Computed values

Be6Te5S in Cm; DFT-PBEsol; mean electronic relative permittivity 7.346; long-wavelength refractive index (mean over directions) 2.710
rock-salt SnSb in Fm-3m, neutral Sn vacancy, 32-atom cell; DFT (r2SCAN); mean outward shift of the defect site's first shell of neighbours 0.032 Å; largest shift of a host atom 0.032 Å
ZrPtS2Se2 in Pm; PET-MAD-S 1.6+D3(BJ) (machine-learned potential); shear modulus (Hill average) 21.08 GPa; Young's modulus (Hill average) 52.83 GPa; Poisson's ratio (Hill average) 0.253
rutile-type ruthenium oxide(100) surface, 11.2 Å film; DFT-PBEsol; density of states within about 0.2 eV of the Fermi level 0.586 states/eV per atom
Hf4AgCu(100) surface in C2/m, 17.0 Å film; DFT (LDA) (remark: doubtful: it includes the strain energy of another functional's geometry); surface energy 3.16 J/m²
niobium(IV) sulfide (NbS2), sheet; DFT-PBEsol; work function 6.11 eV
Zn2SeTe in P3m1; GLLB-SC; calculated smallest direct gap 1.215 eV; vs measured: ZnSe0.5Te0.5 (alloy, F-43m): band gap = 2.12 eV
scandium diboride (ScB2), (11-20) film, about 8 Å thick, with Y for the outermost Sc; DFT (r2SCAN); calculated band gap 0.00 eV